Simulation summary

## a-InGaZnO$_{4}$ model prepared by cooling at 3 K/ps, Ga atom (bonded to 4 O; 3.91 Å from the defect) at an O vacancy holding two H (charge +2; as one H on metal and a hydroxyl; the missing O was bonded to 2 In and 1 Ga; nearest metals Ga at 1.9 Å, In at 2.0 Å, In at 2.3 Å, Ga at 3.3 Å and Zn at 3.6 Å)
r²SCAN results
remark: such values missed their lab check; a learned potential made the glass
NQCC C_Q for Ga-71: -17.7 MHz
quadrupole asymmetry parameter η: 0.75

## glassy Ga$_{2}$O$_{3}$, Ga atom (with a share of the trapped electrons; neighbours O at 1.90, 1.94 and 1.99 Å; nearest metal Ga at 2.46 Å; 1.87 Å from the defect) at an O vacancy (charge 0; the missing O was bonded to 3 Ga; nearest metals Ga at 1.7 Å, Ga at 1.9 Å, Ga at 3.1 Å, Ga at 3.2 Å and Ga at 3.7 Å)
r²SCAN results
remark: such values missed their lab check; a learned potential made the glass; includes a lasting rearrangement of the glass; the sign means little, as η is near 1
NQCC C_Q for Ga-71: 27.0 MHz
quadrupole asymmetry parameter η: 0.95